HSE06 predicts that interstitial H in alpha-quartz GeO2 in P3121 (net spin 1 μB at charge 0 and 0 μB at charge -1) (remark: one charge is never the lowest (negative U)) has an E(0/−) - E_VBM of 4.44 eV and an E_CBM - E(0/−) of 1.15 eV.
r²SCAN gives a complex of a hafnium-on-aluminum substitution and a vacancy on the aluminum sublattice (Hf_Al–V_Al) in theta-aluminum oxide (in its lowest form at each charge) (remark: the spin is unsure; its two charges lie on unlike sites or axes; not checked against measurements) an E(0/−) - E_VBM of 0.72 eV, a pressure coefficient of ε(0/-1) − E_V of 6 meV/GPa and a pressure coefficient of the depth of the (0/-1) charge transition level below the conduction band edge of 39 meV/GPa.
DD-r2SCAN gives a complex of a carbon-on-oxygen substitution and a magnesium-on-hafnium substitution (C_O–Mg_Hf) in HfZrO₄ (HZO) in Pc, no. 7 (an ordered alloy, in its lowest form at each charge) (remark: not checked against measurements) an E(−/2−) - E_VBM of 4.15 eV, a pressure coefficient of ε(-1/-2) − E_V of 8 meV/GPa and a pressure coefficient of the depth of the (-1/-2) charge transition level below the conduction band edge of 5 meV/GPa.
DD-r2SCAN gives a complex of a chlorine-on-carbon substitution and a phosphorus-on-carbon substitution (Cl_C–P_C) in 4H-silicon carbide (in its lowest form at each charge) (remark: not checked against measurements) an E(0/−) - E_VBM of 3.14 eV, a pressure coefficient of ε(0/-1) − E_V of 7 meV/GPa and a pressure coefficient of the depth of the (0/-1) charge transition level below the conduction band edge of -4 meV/GPa.
HSE06 predicts that a complex of a calcium-on-aluminum substitution and a vacancy on the aluminum sublattice (Ca_Al–V_Al) in AlN (aluminum nitride) (net spin 1 μB at charge -1 and 2 μB at charge -2, in a metastable form at charge -2) (remark: the pair isn't bound at some charges) has an E(−/2−) - E_VBM of 4.18 eV and an E_CBM - E(−/2−) of 1.42 eV.
DD-r2SCAN gives a complex of a nitrogen-on-oxygen substitution and a vacancy on the oxygen sublattice (N_O–V_O) in beta-gallium(III) oxide in C2/m, no. 12 (on the O site with 4 Ga neighbours at a mean 2.01 Å and the O site with 3 Ga neighbours at a mean 1.87 Å, net spin 1 μB at charge 0 and 0 μB at charge -1, in a metastable form at charge 0) (remark: one charge is never the lowest (negative U)) an E(0/−) - E_VBM of 3.09 eV and an E_CBM - E(0/−) of 2.45 eV.